Relaxed structures from a DFT study of Ti on B's site in BAs (F-43m)

They can include metastable forms and reference structures, such as a clean host or a free molecule. Learned potentials proposed many of the starting structures, and made any amorphous part.

A periodic cell (As128B127Ti, charge -1, net moment 2 μB), relaxed in DD-r2SCAN (10.7% exact exchange):
256
Lattice="-9.5469 9.5469 9.5469 9.5469 -9.5469 9.5469 9.5469 9.5469 -9.5469" pbc="T T T"
As 8.357 8.358 -8.353
B 9.547 7.16 -7.16
B 7.159 9.548 -7.16
B 4.776 4.777 -4.769
B 7.162 7.163 -4.774
As 3.583 3.584 -3.572
As 10.738 5.924 -3.623
As 5.969 5.971 -3.576
As 8.354 8.356 -3.582
As 5.923 10.739 -3.623
B 4.776 2.386 -2.382
B 9.547 2.386 -2.386
B 2.385 4.777 -2.382
B 7.162 4.772 -2.383
B 11.939 4.763 -2.393
B 9.559 7.101 -2.445
B 4.771 7.163 -2.383
B 2.385 9.548 -2.386
B 7.1 9.56 -2.445
B 4.762 11.94 -2.393
As 3.578 1.192 -1.192
As 8.357 1.194 -1.189
As 13.125 1.193 -1.192
As 1.191 3.579 -1.192
As 5.963 3.578 -1.19
As 10.741 3.579 -1.194
As 3.576 5.964 -1.19
As 8.354 5.965 -1.191
As 1.192 8.358 -1.189
As 5.964 8.356 -1.191
As 3.578 10.742 -1.194
As 1.191 13.126 -1.192
B -0.001 0 0
B 4.772 0 0.001
B 9.546 0 0.001
B 14.319 0 0
B 2.376 2.377 0.001
B 7.159 2.386 0.001
B 11.932 2.386 0
B 4.743 4.745 0.004
B -0.001 4.773 0
B 9.546 4.771 0
B 7.1 7.101 0.014
B 2.385 7.161 0.001
B -0.001 9.547 0
B 4.77 9.547 0
B 2.385 11.933 0
B -0.001 14.32 0
As 3.578 -1.192 1.193
As 13.125 -1.193 1.193
As 1.188 1.189 1.194
As 5.967 1.193 1.193
As 10.735 1.194 1.19
As 15.514 1.192 1.193
As -1.193 3.579 1.193
As 3.562 3.564 1.193
As 8.351 3.579 1.195
As 13.128 3.578 1.191
As 5.923 5.924 1.193
As 1.191 5.968 1.193
As 10.737 5.965 1.192
As 3.578 8.352 1.195
As 1.192 10.736 1.19
As 5.964 10.738 1.192
As -1.194 13.126 1.193
As 3.576 13.129 1.191
As 1.191 15.515 1.193
As 8.182 8.183 1.365
B 9.547 -2.386 2.387
B 14.323 -2.382 2.386
B 2.385 -0.001 2.387
B 7.169 -0.001 2.378
B 11.923 0.001 2.378
B -0.002 2.386 2.387
B 4.769 2.382 2.386
B 9.545 2.386 2.387
B 14.316 2.386 2.383
B 2.381 4.77 2.386
B 7.153 4.763 2.394
B 11.93 4.772 2.384
B 9.533 7.101 2.446
B -0.002 7.17 2.378
B 4.762 7.154 2.394
B -2.387 9.548 2.387
B 2.385 9.546 2.387
B 7.1 9.534 2.446
B 0 11.924 2.378
B 4.771 11.931 2.384
B -2.383 14.324 2.386
B 2.385 14.317 2.383
As 8.355 -3.578 3.583
As 13.13 -3.573 3.585
As 1.194 -1.195 3.58
As 5.982 -1.193 3.564
As 10.738 -1.193 3.579
As 15.51 -1.191 3.578
As -1.196 1.195 3.58
As 3.581 1.191 3.578
As 8.354 1.193 3.579
As 13.109 1.193 3.564
As 1.19 3.583 3.578
As 5.961 3.573 3.585
As 10.736 3.578 3.583
As 8.354 5.924 3.624
As -1.194 5.983 3.564
As 3.572 5.963 3.585
As -3.579 8.356 3.583
As 1.191 8.355 3.579
As 5.923 8.355 3.624
As -1.194 10.739 3.579
As 3.576 10.738 3.583
As -3.574 13.131 3.585
As 1.192 13.111 3.564
As -1.192 15.511 3.578
B 4.801 -0.004 4.745
B 14.29 0.004 4.745
B -0.005 4.802 4.745
B 0.003 14.292 4.745
B 9.55 -4.745 4.803
B 2.392 -2.393 4.764
B 7.164 -2.386 4.77
B 11.932 -2.382 4.778
B -0.001 0 4.771
B 9.546 0 4.774
B -2.394 2.393 4.764
B 2.383 2.384 4.773
B 7.16 2.382 4.778
B 11.928 2.386 4.77
B 9.542 4.745 4.803
B 4.768 4.769 4.778
B -2.387 7.165 4.77
B 2.381 7.161 4.778
B 7.153 7.154 4.784
B -0.001 9.547 4.774
B 4.743 9.543 4.803
B -4.746 9.551 4.803
B -2.383 11.933 4.778
B 2.385 11.929 4.77
As 3.622 -1.192 5.924
As -1.193 3.623 5.924
As 8.355 -5.964 5.97
As 5.973 -3.584 5.963
As 10.739 -3.564 5.984
As 8.353 -1.192 5.968
As 13.123 -1.191 5.965
As 1.19 1.191 5.965
As 5.968 1.191 5.965
As 10.738 1.192 5.968
As 3.575 3.576 5.971
As 8.353 3.564 5.984
As 13.119 3.584 5.963
As -3.585 5.974 5.963
As 1.19 5.969 5.965
As 5.961 5.963 5.975
As 10.736 5.964 5.97
As -5.966 8.356 5.97
As -1.193 8.354 5.968
As 3.562 8.354 5.984
As 8.351 8.352 5.968
As -3.565 10.74 5.984
As 1.191 10.74 5.969
As 5.963 10.738 5.97
As -1.192 13.125 5.965
As 3.583 13.12 5.963
B 2.445 -0.013 7.102
B -0.014 2.446 7.102
B 9.547 -7.161 7.161
B 7.164 -4.777 7.162
B 4.783 -2.393 7.154
B 9.547 -2.377 7.17
B 7.16 -0.001 7.161
B 4.774 2.384 7.163
B 9.545 2.377 7.17
B -2.394 4.784 7.154
B 2.383 4.775 7.163
B 7.16 4.77 7.165
B 11.928 4.777 7.162
B -4.778 7.165 7.162
B -0.002 7.161 7.161
B 4.769 7.161 7.165
B 9.545 7.161 7.161
B -7.162 9.548 7.161
B -2.378 9.548 7.17
B 2.376 9.546 7.17
B 7.159 9.546 7.161
B 4.776 11.929 7.162
As 1.363 -1.364 8.183
As -1.365 1.364 8.183
As 5.982 -5.983 8.354
As 3.622 -3.623 8.355
As 8.353 -3.579 8.355
As 5.967 -1.195 8.353
As 3.581 1.191 8.356
As 8.352 1.189 8.358
As -3.624 3.623 8.355
As 1.19 3.582 8.356
As 5.968 3.583 8.357
As -5.985 5.983 8.354
As -1.196 5.968 8.352
As 3.581 5.969 8.357
As 8.354 5.968 8.355
As -3.58 8.354 8.355
As 1.188 8.353 8.358
As 5.967 8.355 8.355
B 7.169 -7.17 9.547
B 4.801 -4.802 9.544
B 2.445 -2.446 9.534
B 7.16 -2.386 9.546
Ti -0.001 0 9.548
B 4.775 0 9.547
B -2.447 2.446 9.534
B 7.16 2.386 9.548
B -4.804 4.802 9.544
B -0.001 4.776 9.547
B -7.171 7.17 9.547
B -2.388 7.161 9.547
B 2.385 7.161 9.548
B 7.169 7.17 9.548
B 2.445 2.446 9.56
B 4.801 4.802 9.551
As 5.968 -3.582 10.738
As 3.581 -1.191 10.739
As 8.352 -1.189 10.737
As 5.967 1.195 10.742
As -1.193 3.582 10.739
As 3.622 3.623 10.74
As -3.584 5.969 10.738
As 1.194 5.968 10.742
As 5.982 5.983 10.74
As -1.19 8.353 10.737
As 1.363 1.364 10.912
B 7.16 -4.77 11.93
B 4.774 -2.384 11.931
B 4.783 2.393 11.941
B -2.385 4.775 11.931
B 2.392 4.784 11.941
B -4.771 7.161 11.93
B 2.445 0.013 11.993
B 0.012 2.446 11.993
As 5.961 -5.963 13.12
As 3.575 -3.576 13.124
As 1.19 -1.191 13.13
As -1.193 1.191 13.13
As -3.578 3.576 13.124
As -5.964 5.963 13.12
As 3.622 1.192 13.171
As 1.191 3.623 13.171
B 4.768 -4.769 14.317
B 2.383 -2.384 14.322
B -0.001 0 14.324
B -2.385 2.384 14.322
B 2.392 2.393 14.331
B -4.771 4.769 14.317
As 1.194 1.195 15.515
As 1.188 -1.189 17.901
As -1.19 1.189 17.901

A periodic cell (As128B127Ti, charge +1), relaxed in r2SCAN:
256
Lattice="-9.5691 9.5691 9.5691 9.5691 -9.5691 9.5691 9.5691 9.5691 -9.5691" pbc="T T T"
As 8.486 8.487 -8.487
B 9.586 7.219 -7.218
B 7.217 9.587 -7.218
As 8.384 6.007 -6.007
As 13.156 5.977 -5.977
As 6.006 8.385 -6.007
As 5.976 13.157 -5.977
B 4.785 4.787 -4.786
B 9.568 4.798 -4.798
B 14.351 4.783 -4.783
B 7.184 7.185 -4.799
B 4.797 9.569 -4.798
B 4.782 14.352 -4.783
As 3.585 3.587 -3.586
As 8.371 3.597 -3.596
As 13.143 3.593 -3.593
As 5.984 5.985 -3.597
As 10.76 5.981 -3.586
As 3.596 8.372 -3.596
As 8.372 8.373 -3.588
As 5.98 10.761 -3.586
As 3.592 13.144 -3.593
B 4.775 2.392 -2.391
B 9.565 2.397 -2.397
B 14.333 2.399 -2.398
B 2.391 4.776 -2.391
B 7.173 4.786 -2.398
B 11.952 4.788 -2.391
B 4.785 7.174 -2.398
B 9.565 7.178 -2.392
B 2.396 9.566 -2.397
B 7.177 9.566 -2.392
B 4.787 11.953 -2.391
B 2.398 14.334 -2.398
As 17.635 1.331 -1.331
As 1.33 17.636 -1.331
As 3.591 1.175 -1.174
As 8.371 1.199 -1.198
As 13.148 1.199 -1.198
As 1.174 3.592 -1.174
As 5.977 3.587 -1.195
As 10.759 3.589 -1.197
As 15.489 3.644 -1.198
As 3.586 5.978 -1.195
As 8.369 5.98 -1.197
As 13.135 5.999 -1.195
As 1.197 8.372 -1.198
As 5.979 8.37 -1.197
As 10.759 8.377 -1.194
As 3.588 10.76 -1.197
As 8.376 10.76 -1.194
As 1.198 13.149 -1.198
As 5.998 13.136 -1.195
As 3.643 15.49 -1.198
Ti 0.529 0.53 -0.529
B 4.793 -0.014 0.015
B 9.567 0.001 -0.001
B 14.345 0.004 -0.004
B 2.4 2.401 0.04
B 7.175 2.391 -0.002
B 11.954 2.393 -0.001
B 16.646 2.475 0.024
B -0.015 4.795 0.015
B 4.789 4.79 -0.001
B 9.564 4.784 -0.002
B 14.315 4.818 0.006
B 2.389 7.176 -0.002
B 7.176 7.177 -0.002
B 11.948 7.187 0.003
B 0 9.568 -0.001
B 4.783 9.565 -0.002
B 7.186 11.949 0.003
B 2.392 11.955 -0.001
B 0.003 14.346 -0.004
B 4.817 14.316 0.006
B 2.474 16.647 0.024
As 3.603 -1.208 1.208
As 8.374 -1.197 1.197
As 13.157 -1.196 1.196
As 5.986 1.195 1.202
As 10.763 1.191 1.193
As 15.531 1.204 1.202
As -1.209 3.604 1.208
As 3.605 3.606 1.213
As 8.371 3.585 1.194
As 13.146 3.593 1.195
As 1.194 5.987 1.202
As 5.982 5.983 1.196
As 10.759 5.981 1.194
As -1.198 8.375 1.197
As 3.584 8.372 1.194
As 8.371 8.373 1.195
As 1.189 10.764 1.193
As 5.979 10.76 1.194
As 3.592 13.148 1.195
As -1.197 13.158 1.196
As 1.203 15.532 1.202
As 1.33 1.331 1.503
B 4.794 -2.402 2.403
B 9.57 -2.392 2.392
B 14.367 -2.384 2.385
B 7.179 -0.005 2.396
B 11.96 -0.003 2.392
B 4.794 2.389 2.404
B 9.566 2.38 2.382
B 14.34 2.398 2.398
B -2.403 4.795 2.403
B 2.388 4.796 2.404
B 7.175 4.782 2.388
B 11.953 4.782 2.39
B -0.006 7.18 2.396
B 4.78 7.176 2.388
B 9.563 7.173 2.389
B -2.393 9.571 2.392
B 2.379 9.567 2.382
B 7.172 9.565 2.389
B -0.004 11.961 2.392
B 4.781 11.954 2.39
B 2.397 14.342 2.398
B -2.385 14.368 2.385
B 2.474 -0.023 2.492
B -0.025 2.475 2.492
As 8.372 -3.586 3.587
As 13.166 -3.584 3.585
As 1.202 -1.202 3.607
As 5.988 -1.198 3.597
As 10.766 -1.199 3.59
As -1.203 1.204 3.607
As 3.643 1.199 3.649
As 8.374 1.191 3.589
As 13.155 1.192 3.588
As 1.197 3.644 3.649
As 5.986 3.591 3.594
As 10.763 3.567 3.571
As -1.199 5.989 3.597
As 3.589 5.987 3.594
As 8.37 5.973 3.58
As 13.159 5.976 3.582
As -3.587 8.374 3.587
As 1.19 8.375 3.589
As 5.972 8.371 3.58
As 10.763 8.367 3.583
As -1.2 10.767 3.59
As 3.566 10.764 3.571
As 8.366 10.764 3.583
As -3.585 13.167 3.585
As 1.191 13.156 3.588
As 5.975 13.16 3.582
B 9.569 -4.779 4.779
B 2.397 -2.397 4.797
B 7.18 -2.393 4.788
B 11.967 -2.395 4.784
B 0.003 0.004 4.792
B 4.817 -0.005 4.822
B 9.57 -0.004 4.786
B -2.398 2.398 4.797
B 2.398 2.399 4.805
B 7.178 2.385 4.787
B 11.959 2.384 4.782
B 9.563 4.747 4.751
B -0.007 4.818 4.822
B 4.782 4.783 4.787
B -2.395 7.182 4.788
B 2.384 7.179 4.787
B 7.166 7.167 4.774
B 11.957 7.166 4.774
B -4.78 9.57 4.779
B -0.005 9.571 4.786
B 4.746 9.564 4.751
B 9.554 9.555 4.775
B -2.396 11.968 4.784
B 2.383 11.96 4.782
B 7.165 11.959 4.774
As 10.767 5.921 5.925
As 5.92 10.768 5.925
As 8.355 -5.963 5.963
As 5.975 -3.582 5.979
As 10.764 -3.591 5.983
As 3.592 -1.195 5.991
As 8.375 -1.197 5.985
As 1.198 1.199 5.99
As 5.998 1.195 6.002
As 10.765 1.191 5.98
As -1.196 3.593 5.991
As 3.592 3.593 5.995
As 8.373 3.578 5.977
As -3.583 5.976 5.979
As 1.194 5.999 6.002
As 5.976 5.977 5.981
As -5.964 8.356 5.963
As -1.199 8.376 5.985
As 3.577 8.374 5.977
As 8.36 8.361 5.965
As -3.592 10.765 5.983
As 1.19 10.766 5.98
B 9.545 7.078 7.095
B 7.076 9.546 7.095
B 9.529 -7.168 7.168
B 7.165 -4.774 7.18
B 4.781 -2.39 7.185
B 9.57 -2.393 7.179
B 2.392 0.001 7.183
B 7.186 -0.002 7.19
B 0 2.393 7.183
B 4.787 2.391 7.186
B 9.569 2.386 7.176
B -2.391 4.782 7.185
B 2.39 4.788 7.186
B 7.171 4.772 7.171
B -4.775 7.166 7.18
B -0.003 7.187 7.19
B 4.771 7.172 7.171
B -7.169 9.53 7.168
B -2.395 9.571 7.179
B 2.385 9.57 7.176
As 8.366 -3.582 8.375
As 5.979 -1.194 8.378
As 3.588 1.197 8.378
As 8.376 1.195 8.379
As 1.196 3.589 8.378
As 5.98 3.587 8.377
As -1.195 5.981 8.378
As 3.586 5.981 8.377
As 8.366 5.963 8.366
As -3.583 8.367 8.375
As 1.194 8.377 8.379
As 5.961 8.367 8.366
B 7.172 -2.389 9.574
B 0 0.001 9.571
B 4.783 0.002 9.574
B 2.396 2.397 9.573
B 7.177 2.392 9.572
B 0.001 4.784 9.574
B 4.797 4.798 9.57
B -2.39 7.173 9.574
B 2.391 7.178 9.572
B 7.217 7.219 9.552
As 5.972 -3.58 10.768
As 3.584 -1.193 10.767
As 1.197 1.199 10.766
As 5.979 1.198 10.769
As -1.194 3.585 10.767
As 3.596 3.597 10.766
As -3.581 5.973 10.768
As 1.197 5.98 10.769
As 6.006 6.007 10.754
B 4.78 -2.388 11.963
B 2.389 0.002 11.963
B 0.001 2.39 11.963
B 4.785 2.399 11.964
B -2.389 4.782 11.963
B 2.397 4.786 11.964
As 3.586 1.196 13.16
As 1.195 3.587 13.16
B 2.391 2.392 14.363
As 1.174 1.175 15.546

A periodic cell (As128B127Ti, net moment 1 μB), relaxed in r2SCAN:
256
Lattice="-9.5691 9.5691 9.5691 9.5691 -9.5691 9.5691 9.5691 9.5691 -9.5691" pbc="T T T"
As 8.377 8.376 -8.373
B 9.569 7.176 -7.177
B 7.178 9.569 -7.177
B 4.786 4.787 -4.782
B 7.177 7.175 -4.786
B 11.963 7.17 -4.792
As 3.591 3.592 -3.583
As 10.765 5.932 -3.63
As 5.982 5.981 -3.586
As 8.376 8.37 -3.594
As 5.947 10.766 -3.621
B 9.572 7.108 -2.45
B 4.784 2.388 -2.39
B 2.39 4.787 -2.389
B 7.174 4.774 -2.394
B 11.967 4.769 -2.398
B 4.782 7.175 -2.391
B 2.391 9.569 -2.391
B 7.13 9.568 -2.438
B 4.776 11.968 -2.395
B 2.389 14.356 -2.39
As 10.93 8.188 -1.361
As 3.585 1.194 -1.196
As 8.375 1.194 -1.194
As 13.158 1.194 -1.195
As 1.194 3.587 -1.195
As 5.975 3.581 -1.195
As 10.767 3.581 -1.198
As 13.199 5.932 -1.197
As 3.584 5.977 -1.194
As 8.37 5.962 -1.198
As 1.196 8.376 -1.192
As 5.975 8.37 -1.192
As 3.586 10.767 -1.197
As 1.195 13.156 -1.194
B -0.001 0 0
B 4.782 0 0
B 9.569 0 0
B 14.355 0 0
B 2.382 2.383 0
B 7.175 2.388 0
B 11.962 2.388 0
B -0.001 4.784 0
B 4.756 4.754 0.001
B 9.569 4.772 0
B 14.381 4.754 0
B 7.118 7.108 0.004
B 12.019 7.108 -0.003
B 2.391 7.176 0
B -0.001 9.569 0
B 4.781 9.569 0
B 2.391 11.962 0
B -0.001 14.354 0
As 3.585 -1.194 1.196
As 8.375 -1.195 1.194
As 13.158 -1.194 1.196
As 1.191 1.192 1.196
As 5.979 1.194 1.196
As 10.762 1.194 1.194
As 15.552 1.194 1.196
As -1.195 3.587 1.196
As 3.572 3.572 1.196
As 8.37 3.581 1.199
As 13.162 3.581 1.195
As 5.938 5.932 1.197
As 1.195 5.982 1.195
As 10.767 5.962 1.198
As 3.586 8.371 1.197
As 1.196 10.762 1.192
As 5.975 10.768 1.192
As -1.196 13.156 1.195
As 3.584 13.161 1.194
As 1.194 15.551 1.196
As 8.207 8.188 1.362
B 4.784 -2.389 2.391
B 9.569 -2.388 2.394
B 14.357 -2.387 2.392
B 2.39 0 2.392
B 7.182 0 2.387
B 11.955 0 2.387
B -0.001 2.393 2.392
B 4.78 2.387 2.392
B 9.568 2.388 2.394
B 14.353 2.388 2.391
B -2.391 4.787 2.389
B 2.389 4.782 2.39
B 7.17 4.769 2.398
B 11.963 4.774 2.395
B -0.001 7.186 2.383
B 4.776 7.17 2.395
B -2.393 9.569 2.391
B 2.391 9.569 2.391
B 7.13 9.57 2.438
B 0 11.952 2.383
B 4.782 11.963 2.391
B -2.39 14.356 2.39
B 2.39 14.351 2.389
B 9.565 7.108 2.451
As 8.373 -3.581 3.593
As 13.162 -3.579 3.594
As 1.196 -1.198 3.587
As 5.991 -1.195 3.578
As 10.764 -1.194 3.59
As 15.549 -1.194 3.587
As -1.198 1.198 3.587
As 3.588 1.194 3.587
As 8.373 1.194 3.589
As 13.146 1.195 3.578
As 1.193 3.592 3.585
As 5.975 3.579 3.594
As 10.764 3.581 3.593
As 8.372 5.932 3.631
As -1.196 5.997 3.573
As 3.582 5.977 3.592
As 13.155 5.981 3.586
As -3.587 8.375 3.589
As 1.195 8.375 3.586
As 5.947 8.372 3.622
As 10.761 8.37 3.594
As -1.196 10.763 3.586
As 3.586 10.763 3.589
As 1.195 13.141 3.573
As -3.583 13.161 3.592
As -1.195 15.546 3.585
B 9.569 -4.755 4.812
B 7.178 -2.389 4.785
B 11.96 -2.387 4.789
B -0.001 0 4.782
B 4.804 0 4.764
B 9.569 0 4.787
B 14.333 0 4.764
B -2.395 2.399 4.777
B 2.39 2.393 4.783
B 7.177 2.387 4.789
B 11.959 2.388 4.785
B -0.001 4.814 4.757
B 4.782 4.782 4.787
B 9.568 4.754 4.812
B -2.392 7.182 4.781
B 2.39 7.18 4.785
B 7.174 7.17 4.793
B 11.96 7.175 4.787
B -4.765 9.569 4.805
B -0.001 9.569 4.783
B 4.764 9.569 4.805
B -2.391 11.958 4.785
B 2.391 11.956 4.781
B 0 14.324 4.757
As 3.621 -1.197 5.948
As -1.197 3.637 5.939
As 8.375 -5.977 5.984
As 5.986 -3.592 5.978
As 10.764 -3.572 5.997
As 8.373 -1.194 5.984
As 13.155 -1.194 5.981
As 1.191 1.199 5.976
As 5.982 1.194 5.981
As 10.764 1.194 5.984
As 3.586 3.588 5.983
As 8.373 3.572 5.997
As 13.151 3.592 5.978
As -3.594 5.99 5.976
As 1.194 5.988 5.976
As 5.977 5.977 5.987
As 10.762 5.977 5.984
As -5.981 8.375 5.983
As -1.196 8.375 5.98
As 3.577 8.374 5.992
As 8.372 8.371 5.982
As -3.578 10.764 5.992
As 1.195 10.763 5.98
As 5.98 10.763 5.983
As -1.196 13.15 5.976
As 3.593 13.148 5.976
B 2.438 0.001 7.131
B -0.004 2.461 7.119
B 9.569 -7.177 7.178
B 7.179 -4.787 7.179
B 4.792 -2.399 7.174
B 9.569 -2.383 7.187
B 7.176 0 7.179
B 4.786 2.393 7.178
B 9.568 2.383 7.187
B -2.399 4.8 7.171
B 2.394 4.794 7.175
B 7.178 4.782 7.18
B -4.789 7.182 7.178
B -0.001 7.181 7.176
B 4.784 7.18 7.179
B 9.568 7.176 7.178
B -7.179 9.569 7.177
B -2.387 9.569 7.183
B 2.386 9.569 7.183
B 7.178 9.569 7.177
B 0 11.957 7.176
B 4.788 11.956 7.178
As -1.363 1.381 8.208
As 5.996 -5.997 8.373
As 8.373 -3.588 8.375
As 5.982 -1.198 8.372
As 3.593 1.199 8.377
As 8.372 1.192 8.377
As -3.631 3.637 8.373
As 1.197 3.607 8.371
As 5.984 3.592 8.375
As -5.997 5.997 8.373
As -1.199 5.988 8.371
As 3.592 5.988 8.374
As 8.374 5.982 8.374
As -3.59 8.375 8.374
As 1.193 8.375 8.375
As 5.983 8.375 8.374
B 7.186 -7.186 9.569
B 7.177 -2.393 9.569
Ti -0.001 0 9.569
B 4.787 0 9.569
B 7.177 2.393 9.569
B -2.451 2.461 9.566
B 2.45 2.461 9.573
B -4.813 4.815 9.569
B -0.001 4.797 9.569
B 4.812 4.814 9.57
B -7.187 7.186 9.569
B -2.394 7.181 9.569
B 2.393 7.181 9.57
B 7.186 7.186 9.569
As 5.984 -3.593 10.763
As 3.593 -1.2 10.761
As 8.372 -1.193 10.761
As 5.982 1.198 10.766
As -1.199 3.607 10.767
As 3.63 3.637 10.766
As -3.594 5.988 10.764
As 1.198 5.988 10.768
As 5.996 5.997 10.765
As 1.361 1.381 10.931
B 4.786 -2.394 11.96
B 2.438 -0.001 12.007
B 4.792 2.399 11.964
B 0.003 2.461 12.02
B -2.395 4.794 11.964
B 2.398 4.8 11.968
As 5.977 -5.978 13.152
As -1.193 1.199 13.163
As 3.621 1.197 13.191
As -3.587 3.588 13.156
As 1.196 3.636 13.2
As -5.978 5.977 13.152
B 4.782 -4.782 14.352
B -0.001 0 14.357
B -2.392 2.393 14.356
B 2.394 2.399 14.362
B -4.783 4.782 14.352
As 1.196 1.198 15.552
As 1.191 -1.193 17.942
As -1.193 1.192 17.942
